Crystal & Space group & Case & Theory & Result \\
\hline
Sc4InBiN2 & P-6m2 & neutral Bi vacancy, 32-atom cell & HSE06 & density of states within about 0.4 eV of the Fermi energy 0.398 states/eV per atom \\
MgPrNi4 & No. 216 & - & r2SCAN & density of states within about 0.4 eV of the Fermi energy 1.180 states/eV per atom; DOS spin polarization near EF 64.19 %; largest atomic spin magnetic moment 1.941 Bohr magnetons \\